Task: estimate the r2SCAN ΔSCF on r2SCAN+rVV10 geometries result for a surface Ti atom (bonded to 2 F and 4 O, and to O of the adsorbate; 1.5 Å below the adsorbate-free surface's top heavy atom) beside intact adsorbed EtOH on fluorinated (101) surface of anatase TiO₂ carrying 5.2 terminal (singly bonded) and 5.2 bridging F per nm² (coverage 0.86 per nm²) (remark: its lab check passed, but had no case like this; less sure, as electrons probably drifted into a level that the hole pulls down; less sure for a transition metal in a compound).
Answer: Ti 2p3/2 core-level shift with respect to the substrate line 0.67 eV and ΔBE_final(Ti 2p3/2) vs. substrate peak 0.26 eV

Task: estimate the r2SCAN ΔSCF on r2SCAN+rVV10 geometries result for a surface Ti atom (bonded to 3 N, and to O of the adsorbate; level with the adsorbate-free surface's top heavy atom; one of 6 alike) beside reacted RuO4 (split into Ru (on Ti) and 4 × O (on Ti)) on bare TiN(111), ending in Ti (coverage 1.08 per nm²) (remark: its lab check passed, but had no case like this; other products may be lower).
Answer: Ti 2p3/2 core-level shift with respect to the substrate line -0.24 eV, initial-state contribution to the Ti 2p3/2 core-level shift relative to the substrate peak -0.26 eV and ΔBE_final(Ti 2p3/2) vs. substrate peak 0.02 eV